Calculated properties

When SnMn2NiO6 [R3, No. 146] is calculated with MACE-MPA-0 (machine-learned potential), the average volume per atom is 11.1 Å^3/atom.
We ran r2SCAN+rVV10 on AlB3N2Sb2 [P3m1, No. 156] and found that its near-Fermi-level density of states (DOS, window half-width ≈ 0.2 eV) is 0.198 states/eV per atom.